{"compound": "MnCo₃Ir₁₂", "space_group": "P4/mmm", "method": "DFT (r2SCAN)", "magnetization M [Bohr magnetons per atom]": 0.01}
{"compound": "Ga₆SnTe₁₀", "space_group": "C2", "method": "r2SCAN+rVV10 shifted to the HSE06 gap", "calculated E_onset − Eg [eV]": 0.29, "absorption threshold for vertical transitions at α = 10 μm⁻¹ [eV]": 2.23, "absorption coefficient at 589 nm from direct transitions [per μm]": 8.5, "ideal solar cell efficiency η (thickness L = 0.5 μm, direct absorption) [%]": 25.1}
{"compound": "Zr₅NiSn₃", "space_group": "P6₃/mcm", "method": "DFT (r2SCAN)", "calculated energy gap including spin-orbit interaction [eV]": 0.00}
{"compound": "pyrite-type RuSe₂", "method": "r2SCAN shifted to the HSE06 gap", "absorption coefficient at 589 nm from direct transitions [per μm]": 1.8, "ideal solar cell efficiency η (thickness L = 0.5 μm, direct absorption) [%]": 19.8}